First-principles data

IrTa(001) surface (No. 51), 14.4-Å-thick slab | r2SCAN+SOC | density of states within about 0.4 eV of the Fermi level 0.788 states/eV per atom
Al2N2TaTi3 (No. 156), neutral Ta antisite on the Ti site (Ta_Ti) (site 2 of 3), 32-atom cell, μ_i = μ_i(pure element) | PET-OMat-S (machine-learned potential) | formation energy 0.79 eV
Ag4LaMg5(101) surface (No. 123), 9.7-Å-thick slab | OFR2 | work function 3.56 eV
Sc5Ir6Sn (C2/m), Ti substituting for Sc (site 2 of 3), 1 in 10 | AM05 (remark: doubtful: it includes the strain energy of another functional's geometry) | substitution energy 0.39 eV
RbRuF6 (R-3m) | HSE06 hybrid DFT | magnetic moment 0.38 μB/atom
Al4Ni3Ru(110) surface (No. 123), 4.2-Å-thick slab | r2SCAN+rVV10 | density of states within about 0.2 eV of the Fermi level 0.646 states/eV per atom
Ag3Pd(100) surface (No. 59), 11.6-Å-thick slab | r2SCAN meta-GGA | density of states within about 0.2 eV of the Fermi level 0.257 states/eV per atom
CrB-type niobium monoboride, substitutional S on the B site (S_B), on 1 of 14 sublattice sites | r2SCAN meta-GGA | substitution energy 2.05 eV
Al4CoNi2Pt(110) surface (No. 99), 10.2-Å-thick slab | HSE06 hybrid DFT | density of states within about 0.2 eV of the Fermi level 0.235 states/eV per atom | spin polarisation near the Fermi level -2.31 % | largest spin moment on one atom 1.693 μB
HfNiSi2 (No. 129) | TM | density of states within about 0.2 eV of the Fermi level 0.597 states/eV per atom
LuCoO3 perovskite (Pnma), (100) surface, 5.4 Å film | HSE06 hybrid DFT | electron affinity 3.85 eV
perovskite lanthanum indium oxide | HISS | computed widest gap near the Fermi level 5.218 eV | computed gap between filled and empty levels 5.218 eV